DFT results

(110)-oriented orthorhombic Ag₂S₂SnTe surface (Cmc2₁, no. 36) by r²SCAN+rVV10 (remark: perhaps lowered by a distortion) -> surface formation energy 0.38 J/m^2
orthorhombic Mg₂Sn₆Zn₃ (Cmcm, no. 63) by hybrid DFT (HSE06) -> theoretical electronic band gap 0.00 eV
PrMnO4 (I41/amd) by DFT (r2SCAN) (remark: 4f moments left out) -> magnetization M 0.00 μB/atom
cubic NiO (Fm3̄m, no. 225), double counting: following, bands: r2scan, kelvin: 600 by r²SCAN+DMFT at 600 K -> proportion of states on the magnetic ions at that gap's poorer edge 0.00 %
SmGa2 (P6/mmm), (0001) surface by DFT (r2SCAN) -> surface formation energy 1.59 J/m^2
zinc-blende CdTe (F-43m) by r²SCAN+rVV10 -> modulus of rigidity (G) 13.6 GPa, modulus of elasticity 36.8 GPa [measured: shear modulus 14.2 GPa, Young's modulus 36.52 GPa (cubic)]
orthorhombic BaGeMnS₄ (Fdd2, no. 43) by PBEsol+DMFT at 600 K, paramagnetic -> maximum DMFT instantaneous local moment √⟨m_z²⟩ 4.79 μ_B, maximum single-axis long-lived local moment of the paramagnetic phase from DMFT 4.76 μ_B, PM-phase electronic gap within DMFT 2.59 eV
orthorhombic NiGe (Pnma), (210) surface, no spin by DFT (r2SCAN) -> E_vac − E_F 4.97 eV
tetragonal ErNbSi (P4/nmm, no. 129) by DFT (r2SCAN) -> calculated density 7.86 g/cm^3, ΔE vs. competing phases -35 meV atom⁻¹, total DOS at the Fermi energy 0.38 per eV per atom
brannerite-type MgO₆V₂ (C2/m, no. 12) by DFT (r2SCAN) -> calculated density 3.65 g/cm^3, ΔE vs. competing phases 13 meV atom⁻¹, atomization energy per atom 5.78 eV/atom
HfTa3C4 (Pm-3m) by a learned potential, Reuss's bound at 300 K, on a structure that the potential relaxed and DFT didn't -> bulk modulus in the Reuss approximation at room temperature computed with a machine-learned force field 308.8 GPa
(111)-oriented G-phase Co₁₆Ge₇Ta₆ surface by DFT (r2SCAN) -> surface formation energy 2.29 J/m^2
orthorhombic F₉OPSe (Pnma, no. 62) by HSE06+D3 -> theoretical direct band gap 4.37 eV, calculated density 3.09 g/cm^3, ΔE vs. competing phases 150 meV atom⁻¹
beta-CoGa by DFT (r2SCAN) -> largest local moment 0.72 μ_B, μ_0M 0.00 T, abs((N_↑ − N_↓)/(N_↑ + N_↓)) at E_F 0.00 %, ferromagnetic stabilization energy relative to the lowest competing magnetic order -39 meV per magnetic atom
brownmillerite Sr2In2O5 (Ima2) by hybrid DFT (HSE06) -> theoretical electronic band gap 2.31 eV
Ti3NiO (Cmcm) by DFT-PBEsol -> formation energy -1.36 eV/atom
(112̄3)-oriented rhombohedral Ru₄SiV₃ surface (R3̄m, no. 166) by DFT (r2SCAN) -> surface formation energy 2.74 J/m^2
orthorhombic Mg₅SSe₄ (Immm, no. 71) by G0W0 with spin-orbit coupling -> theoretical electronic band gap 3.56 eV
Mn3CoP4 (Pm) by DFT (r2SCAN) -> K_0 124 GPa
beta-B₆O by hybrid DFT (HSE06) -> theoretical direct band gap 2.97 eV
cubic CoFe (Fd3̄m, no. 227) by DFT (r2SCAN) -> modulus of rigidity (G) 110 GPa, modulus of elasticity 279 GPa
monoclinic AsRb₂S₃ (P2₁/c, no. 14) by hybrid DFT (HSE06) -> theoretical electronic band gap 2.91 eV
hexagonal Sn₃ZnZr₅ (P6₃/mcm, no. 193) by DFT (r2SCAN) -> formation energy -0.64 eV/atom
(113̄)-oriented monoclinic CaLaMgO₆Ta surface (Pc, no. 7) by DFT (r2SCAN) -> surface formation energy 1.41 J/m^2
orthorhombic CoTe₂ by DFT (r2SCAN) -> modulus of rigidity (G) 45 GPa, modulus of elasticity 113 GPa
orthorhombic Ag₃CsSe₅Tb₂ (Cmcm, no. 63) by r²SCAN+rVV10 -> modulus of rigidity (G) 23 GPa, modulus of elasticity 61 GPa
CaMn2As2 (P-3m1) by DFT (r2SCAN) -> K_0 59 GPa
(110)-oriented β-AuTi₃ surface by DFT-PBEsol -> E_vac − E_F 4.14 eV
trigonal Ni₃Ti₂Zn (P3̄m1, no. 164) by DFT-PBEsol -> modulus of rigidity (G) 52 GPa, modulus of elasticity 142 GPa
Ruddlesden-Popper SrLa2Al2O7 (I4/mmm) by r²SCAN+rVV10 -> modulus of rigidity (G) 100 GPa, modulus of elasticity 252 GPa [measured: shear modulus 100 GPa]
tetragonal B₂Nb₂Ru (P4/mnc, no. 128) by DFT (r2SCAN) -> volume 11.9 Å³ per atom
zinc-blende MnS by r²SCAN+rVV10 -> calculated density 3.45 g/cm^3, ΔE vs. competing phases -66 meV atom⁻¹, atomization energy per atom 4.37 eV/atom [measured: density 3.3 g/cm³ (β); MnS (Fm-3m): cohesive energy 185 kcal/mol (six-coordinate structure)]